| Compound | Symmetry | Case | measured | Method | Remark | Result |
|---|---|---|---|---|---|---|
| rhombohedral NiO | R-3m | +1.5% uniaxial strain along [1-100] | unstrained NiO (rocksalt, Fm-3m): hole mass 6 m_e | HSE06 | doubtful | hole effective mass mh* harmonically averaged over directions 0.892 m_e |
| trigonal KFeAlH₆ | P312 | - | - | r²SCAN | doubtful | hole effective mass mh* harmonically averaged over directions 9.171 m_e |
| hexagonal CsZnP | P-6m2 | - | - | PBEsol+D3(BJ) | - | hole effective mass mh* harmonically averaged over directions 0.250 m_e |
| monoclinic Mg₃HgZn₂S₆ | Cm | - | - | r²SCAN | - | hole effective mass mh* harmonically averaged over directions 0.680 m_e |
| AuTlBr4 | C2/m | - | - | mTASK | doubtful | hole effective mass mh* harmonically averaged over directions 1.478 m_e |
| rhombohedral Li₆UO₆ | R-3m | +3% biaxial strain in the (0001) plane, other dimensions held | - | PBEsol | doubtful | hole effective mass mh* harmonically averaged over directions 2.526 m_e |
| C4H4GaI3N2 | P-1 | +1.6% biaxial strain in the (001) plane, other dimensions held | - | r2SCAN+D3(BJ) | doubtful | hole effective mass mh* harmonically averaged over directions 2.317 m_e |
| trigonal HgCd₃S₃Te | P3m1 | - | - | TASK | - | hole effective mass mh* harmonically averaged over directions 0.346 m_e |
| B2 CsBr | - | -2.4% biaxial strain in the (110) plane | - | EV93 | doubtful | hole effective mass mh* harmonically averaged over directions 1.468 m_e |
| orthorhombic InGaS₃ | Cmc2₁ | +1.2% biaxial strain in the (010) plane | - | PBEsol+D3 | - | hole effective mass mh* harmonically averaged over directions 0.777 m_e |
| triclinic C₂H₆N₁₀O₂ | P-1 | at 4.5 GPa | - | HSE06+D3 | doubtful: two programs disagree under rVV10 | hole effective mass mh* harmonically averaged over directions 2.759 m_e |
| trigonal Cd₃Hg₂Zn₃S₈ | P3m1 | -1.5% uniaxial strain along [0001] | - | r²SCAN | - | hole effective mass mh* harmonically averaged over directions 0.378 m_e; strain energy Es 1.536 meV/atom; uniaxial normal stress (compression negative) -1.293 GPa |